First-principles data

Calculations on a HgF2(111)/ZrMo2O8(20-1) stack, fit 2 with r²SCAN+rVV10 with HSE06 band edges yield a valence offset (film less substrate) of -0.547 eV and a conduction offset (film less substrate) of -2.39 eV.

With r²SCAN+rVV10 with HSE06 band edges, we obtain for a LiF(100)/rhombohedral CuAlO2(01-12) stack a valence offset (film less substrate) of -5.53 eV and a conduction offset (film less substrate) of 2.82 eV.

With r²SCAN+rVV10 with HSE06 band edges, we obtain for a KH(100)/BaO2(001) stack, fit 2 a valence offset (film less substrate) of 0.766 eV and a conduction offset (film less substrate) of 1.42 eV.

Calculations on a Ba3As2O8(01-12)/orthorhombic CsPbBr3(010) stack with r²SCAN+rVV10 with HSE06 band edges yield a valence offset (film less substrate) of -2.94 eV and a conduction offset (film less substrate) of 1.67 eV.